First-principles data

| Formula | Symmetry | Case | Functional | Remark | Result | expt. |
|---|---|---|---|---|---|---|
| YbPt2 | Fd-3m, #227 | - | r²SCAN | doubtful | DOS within ~0.4 eV of EF 4.349 states/eV per atom | - |
| V3IrRh | Cmmm, #65 | - | MS-PBEl | doubtful: it includes the strain energy of another functional's geometry | mixing enthalpy with respect to I4/mmm V3Rh2 and I4/mmm V3Ir2 -6.324 meV/atom | - |
| Fe5B2(100) slab | Cmmm, #65 | 4.3-Å-thick slab | PBEsol | - | surface energy per unit area 3.28 J/m² | - |
| Ba3HfFe2O9 | P-3m1, #164 | - | PBEsol | doubtful: the moment doesn't fit the electron count, so bands are partly filled on this k-mesh | maximum local spin moment 2.918 μB | - |
| Sc2PdAg(110) slab | P4/mmm, #123 | 11.7-Å-thick slab | PBEsol | doubtful: the k-mesh, or the interpolation on it, may be too coarse | DOS within ~0.2 eV of EF 0.832 states/eV per atom | - |
| InBiTe2(11-20) slab | R3m, #160 | 11.0-Å-thick slab | HSE06 | - | calculated minimum direct band gap 1.043 eV | - |
| Y2ZrZn3 | P-3m1 | neutral Zr-on-Y antisite, 36-atom cell, from the pure elements | HSE06 | doubtful: it includes the strain energy of another functional's geometry | defect formation energy 0.14 eV | - |
| VHfTaC3 | P3m1, #156 | neutral Ta-on-vanadium antisite (site 2 of 2), 48-atom cell, chemical potentials of the pure elements | PBEsol | - | defect formation energy -0.58 eV | - |
| NbCuSe2 | P63mc, #186 | neutral Cu self-interstitial, 32-atom cell, chemical potentials of the pure elements | MACE-MPA-0 (machine-learned potential) | - | defect formation energy 0.75 eV | - |
| AuInSn | P63mc, #186 | - | MS-B86bl | - | DOS within ~0.4 eV of EF 0.400 states/eV per atom | - |
| RuRh3Co2(11-20) slab | P3m1, #156 | 5.3-Å-thick slab | r²SCAN | - | WF 4.55 eV | - |
| K3Na3Bi2 | Cm, #8 | - | PBEsol | - | V/N 36.7 Å^3/atom | - |
| Rh5Ge7 | I4mm, #107 | neutral Ge vacancy (site 3 of 3), Ge-rich limit, 36-atom supercell | optB88-vdW | doubtful: it includes the strain energy of another functional's geometry | defect formation energy 1.34 eV | - |
| MgBeSe2(110) slab | I-42d, #122 | 10.0-Å-thick slab | r2SCAN+D3(BJ) | doubtful: it includes the strain energy of another functional's geometry | surface energy per unit area 0.66 J/m² | - |
| Mg2In9Sn | P4/mmm, #123 | neutral In vacancy (site 2 of 4), 24-atom cell, chemical potentials of the pure elements | HSE06 | doubtful: it includes the strain energy of another functional's geometry | defect formation energy 0.41 eV | - |
| TiW2NbSe8 | P-6m2, #187 | Ta atom occupying a W lattice site, substituted fraction x = 1/8 | rVV10 | - | substitutional energy -0.80 eV | - |
| yttrium vanadate | Cmcm, #63 | Ca atom occupying an Y lattice site, Ca doping level: 12.5% | LDA | - | calculated widest gap in the density of states around EF 3.166 eV; calculated E_LUMO − E_HOMO 0.000 eV | undoped YVO4 (I41/amd): band gap 3.5 eV |
| Cu4MnTe4 | I-42m, #121 | - | PET-OMat-S (machine-learned potential) | - | ΔEf -0.09 eV per atom | - |
| ScCrS3 | R-3 | Lu substituting for Sc, 1 in 6 | LDA | - | total spin magnetic moment of the cell 18 μB; maximum local spin moment 2.828 μB | - |
| Au2Sn(101) slab | I4/mmm, #139 | 13.6-Å-thick slab | HSE12s | - | WF 4.40 eV | - |
| Al2Si2O7(010) slab | C2/m, #12 | 12.2-Å-thick slab | HSE06 | - | calculated VBM–CBM gap 6.34 eV | - |
| WMo2VSe8 | Pmm2, #25 | neutral Se vacancy (next to 2 Mo and 1 V), supercell of 24 atoms | r2SCAN+rVV10 | - | DOS within ~0.4 eV of EF 0.269 states/eV per atom; spin polarization near the Fermi level -13.11 %; total spin magnetic moment of the cell 1.692 μB; maximum local spin moment 1.398 μB | - |
| InAlS2 | C2/m, #12 | - | LDA | - | V/N 23.7 Å^3/atom | - |
| Ru4Co | - | slab model of the (0001) surface, approximately 11 Å thick, {111} in cubic notation, with copper replacing the outermost ruthenium | PBEsol | - | DOS within ~0.2 eV of EF 1.240 states/eV per atom; spin polarization near the Fermi level 9.07 %; maximum local spin moment 1.279 μB | - |
| TiSiO4 | P63mc | - | r2SCAN+rVV10 | - | calculated minimum direct band gap 4.576 eV | - |
| La2Co3PtAs4 | P-4m2, #115 | neutral Co-on-La antisite, supercell of 30 atoms | PBEsol+DMFT | - | largest long-lived d-shell local moment in the paramagnetic state 1.181 μB; max. instantaneous d moment 1.689 μB | - |
| MnIr5 | - | slab model of the (010) surface, thickness ~11 Å, Rh replacing the outermost Ir atoms | vdW-DF-cx | - | WF 4.81 eV | - |
| Ba2AgAuAs2 | P-6m2, #187 | - | PET-OMat-S (machine-learned potential) | - | ΔEf -0.86 eV per atom | - |
| Ag2GaGeTe4 | I-4, #82 | neutral Ge-on-Ag antisite (site 1 of 2), supercell of 32 atoms | HSE06 | - | DOS within ~0.4 eV of EF 0.298 states/eV per atom | - |
| sinoite (disilicon dinitride oxide) | - | Sb atom occupying an O lattice site, Sb doping level: 25% | HSE06 | doubtful | maximum local spin moment 0.324 μB | - |
| Ba2CuO3 | Immm, #71 | - | LDA | - | DOS within ~0.2 eV of EF 0.119 states/eV per atom | - |
| B-tantalum(V) oxide | C2/c, #15 | Au atom occupying a Ta lattice site, substituted fraction x = 1/12 | HSE06 | doubtful: it includes the strain energy of another functional's geometry | substitutional energy 13.07 eV | - |